Computed values

monoclinic Ga₅P₂As₂Sb (space group C2) | PBEsol | longitudinal speed of sound in a polycrystal 5.075 km/s | transverse speed of sound in a polycrystal 2.958 km/s | elastic Debye temperature 345.6 K
Ta8HfVB12 (space group C2/m) | PBEsol+DMFT | largest lasting moment of a d shell in the paramagnet 0.213 μB | largest instantaneous moment of a d shell 1.798 μB | mass enhancement of the quasiparticles 1.069
Sc2Fe4SiGeC2 (space group Amm2) | vdW-DF3-opt1 | computed band gap 0.00 eV
monoclinic CuBSSe (space group Cc), (010)-oriented surface, 10.8-Å-thick slab | r2SCAN | surface energy 0.34 J/m²
HgP2 (space group P-3m1), neutral P-on-Hg antisite, 27-atom cell | LDA | density of states within about 0.4 eV of the Fermi level 0.172 states/eV per atom
orthorhombic InGaAsSb (space group Pmm2), neutral native As interstitial, periodic cell with 24 atoms | HSE06 | computed gap between filled and empty levels 0.000 eV
trigonal RbGaSbH (space group P3m1), (112̄0)-oriented surface, 6.5-Å-thick slab | LDA | ionization potential 3.67 eV
orthorhombic Cd₃SnS₂Te₂ (space group Pmm2) | vdW-DF-C09 | density of states within about 0.4 eV of the Fermi level 0.176 states/eV per atom